Computed values

crystal & case & theory & remark & result \\
\hline
amorphous Ga-Zn oxide (Ga:Zn = 1:5) & O atom (of those within 4 Å) whose 1s level changes most at an O vacancy (charge +2) & r2SCAN with a full core hole & such values missed their lab check; a learned potential made the glass; some sites include a lasting rearrangement of the glass & O K-edge XAS centroid (528–548 eV, 1 eV broadening, calibrated to the measured ZnO peak), averaged over the 5 sites bonded to 1 Ga and 2 Zn 538.68 eV; O K-edge XAS centroid (528–548 eV, 1 eV broadening, calibrated to the measured ZnO peak), averaged over the 12 sites bonded to 1 Ga and 3 Zn 538.61 eV; mean O K-edge centroid energy for O bonded to 3 Zn (3 sites, 528–548 eV window, 1 eV broadening, calibrated against the experimental ZnO peak) 538.73 eV; mean O K-edge centroid energy for O bonded to 4 Zn (7 sites, 528–548 eV window, 1 eV broadening, calibrated against the experimental ZnO peak) 538.68 eV; chemical shift of the O K-edge NEXAFS onset from the same atom's defect-free value, mean across 29 sites -0.22 eV; defect-induced shift of the O K-edge XAS onset for the same atom (lowest of 29 sites) -1.16 eV \\
amorphous indium zinc oxide with an atomic In:Zn ratio of 1:5 & O atom (of those within 4 Å) whose 1s level changes most at an O vacancy (charge 0) & LAK with a full core hole on r2SCAN geometries & such values missed their lab check; a learned potential made the glass; some sites may ionize in a larger cell; some sites include a lasting rearrangement of the glass & centre of gravity of the oxygen K-edge absorption spectrum over 528–548 eV, with 1 eV broadening and calibration to the measured peak of ZnO, averaged across 24 sites 538.43 eV; lowest O K-edge XAS centroid among 24 sites (528–548 eV window, 1 eV broadening, aligned to the experimental peak of ZnO) 538.09 eV; highest of 24 site-resolved oxygen K-edge absorption centroids (taken from 528 to 548 eV, spectra broadened by 1 eV and calibrated to the experimental ZnO peak) 538.92 eV; O K-edge NEXAFS centroid variability between sites (1 SD, n = 24) 0.22 eV; O K-edge XAS centroid (528–548 eV, 1 eV broadening, calibrated to the measured ZnO peak), averaged over the 9 sites bonded to 1 In and 3 Zn 538.42 eV; mean O K-edge centroid energy for O bonded to 4 Zn (8 sites, 528–548 eV window, 1 eV broadening, calibrated against the experimental ZnO peak) 538.49 eV \\
amorphous indium zinc oxide with an atomic In:Zn ratio of 5:1 & hydroxyl's O at interstitial H (charge +1) & LAK with a full core hole on r2SCAN geometries & such values missed their lab check; a learned potential made the glass; some sites include a lasting rearrangement of the glass & centre of gravity of the oxygen K-edge absorption spectrum over 528–548 eV, with 1 eV broadening and calibration to the measured peak of ZnO, averaged across 28 sites 539.21 eV; lowest O K-edge XAS centroid among 28 sites (528–548 eV window, 1 eV broadening, aligned to the experimental peak of ZnO) 538.67 eV; highest of 28 site-resolved oxygen K-edge absorption centroids (taken from 528 to 548 eV, spectra broadened by 1 eV and calibrated to the experimental ZnO peak) 539.56 eV; O K-edge NEXAFS centroid variability between sites (1 SD, n = 28) 0.22 eV; O K-edge XAS centroid (528–548 eV, 1 eV broadening, calibrated to the measured ZnO peak), averaged over the 6 sites bonded to 2 In and 1 Zn 539.19 eV; mean O K-edge centroid energy for O bonded to 3 In (17 sites, 528–548 eV window, 1 eV broadening, calibrated against the experimental ZnO peak) 539.22 eV \\